First-principles data

hydroxylated α-cristobalite SiO$_2$(101) with 4.9 single silanols per nm², reaction O-Si(nPr)Cl2* + H → O-Si(nPr)Cl* + HCl (ligand's removal by a hydrogen atom; following O-H* + Si(nPr)Cl3 → O-Si(nPr)Cl2* + HCl; the grafted Si is bonded to one O of the surface), 1.63 nm² cell
functional: HSE06-D3(BJ)//r2SCAN+rVV10
remark: not checked against measurements
adsorption energy prior to reaction, negative for binding: -0.02 eV
reaction energy ΔE, separated reactants → separated products: 0.45 eV
reaction energy from separated reactants to adsorbed products, before desorption: 0.10 eV
desorption energy of the gaseous product: 0.36 eV

otherwise hydrogen-covered silicon (001)-(2×1) surface, reaction SbH3(g) → SbH2* + H* (dissociative adsorption) at the two atoms of one dimer (bare Si and bare Si), 2.36 nm² cell
functional: HSE06-D3(BJ)//r2SCAN+rVV10 with a CCSD(T) cluster correction
remark: not checked against measurements
adsorption energy prior to reaction, negative for binding: -0.79 eV
E(product) − E(separated reactants): -2.83 eV